{"compound": "Si(001)-(2×1):H with non-rebonded SB steps", "system": "reaction Si2H6(g) + H* → SiH3* + SiH4(g) (exchange with a surface group; the molecule's Si atom gives one of its own H atoms to the leaving group, and takes the surface's) at a surface Si atom at a step's edge, 4.73 nm² cell", "method": "transition-state theory on ωB97M-V//r²SCAN+rVV10 with a CCSD(T) cluster correction", "remark": "not checked against measurements", "log10(rate/s⁻¹) per free site from the gas at 1 Torr, 400 °C": -9.1, "log10(rate/s⁻¹) per free site from the gas at 1 Torr, 600 °C": -6.4, "log10(rate/s⁻¹) per free site from the gas at 1 Torr, 800 °C": -4.7, "log10(rate/s⁻¹) per free site from the gas at 1 Torr, 1000 °C": -3.5, "log10(k/s⁻¹) from the adsorbed state at 400 °C": -1.8, "log10(k/s⁻¹) from the adsorbed state at 600 °C": 1.4}